{"formula": "Au38CsY18", "sg": "#42", "xc": "r2SCAN meta-GGA", "density [g/cm³]": 12.15, "energy above competing phases [meV/atom]": 34, "cohesive energy [eV/atom]": 4.45, "states at Fermi level [per eV per atom]": 0.36}
{"formula": "O2SbTl", "sg": "#57", "xc": "r2SCAN+rVV10", "density [g/cm³]": 7.20, "energy above competing phases [meV/atom]": 86, "cohesive energy [eV/atom]": 3.85}
{"formula": "Sb8Te", "sg": "#164", "xc": "r2SCAN+D4", "density [g/cm³]": 6.88, "energy above competing phases [meV/atom]": 58, "states at Fermi level [per eV per atom]": 0.60}
{"formula": "Sc6Hf7Ti3AsTe31", "sg": "P3m1", "xc": "r2SCAN meta-GGA", "density [g/cm³]": 6.38, "energy above competing phases [meV/atom]": 56, "cohesive energy [eV/atom]": 4.24, "states at Fermi level [per eV per atom]": 0.30}